First-principles data

Compound  Symmetry  Functional  Bulk modulus B_0 [GPa]
ZnCa2Sr3N3Cl3  Cm, No. 8  PET-MAD-S 1.6+D3(BJ) (machine-learned potential)  58
MgNiSc  P-62m, No. 189  DFT (PBEsol)  84
Al2MoTi5C4  P-3m1, No. 164  DFT (PBEsol)  176
ordered Cd0.5Zn1.5SnO4  R-3m, No. 166  PET-OMAD-S (machine-learned potential)  152
BiNiSe  Pmn21, No. 31  SevenNet-0 (machine-learned potential)  81
Zr2Pd  I4/mcm, No. 140  PET-MAD-S 1.6 (machine-learned potential)  115
MoZnSrBaO6  F-43m, No. 216  LDA+U  161
Be4HgS5  I-4m2, No. 119  PET-MAD-S 1.6+D3(BJ) (machine-learned potential)  90
LaAuZn2Ga  I-4m2  SevenNet-l3i5 (machine-learned potential)  80
SnCa2Te3  P-3m1, No. 164  MACE-MPA-0 (machine-learned potential)  37
SrCd  Pm-3m  DFT (PBEsol)  29
Bi2Ag3K3  R-3m, No. 166  DFT (PBEsol)  20
Pt2Ta5Zr  P-4m2, No. 115  EAM (force field)  174
MgLi2I4  Cmmm, No. 65  DFT (PBEsol)  18
Bi2Zn3CaN6  P1, No. 1  PET-OMAD-S (machine-learned potential)  115
IrRbK2H6  Fm-3m, No. 225  PET-OMAD-S+D3(BJ) (machine-learned potential)  32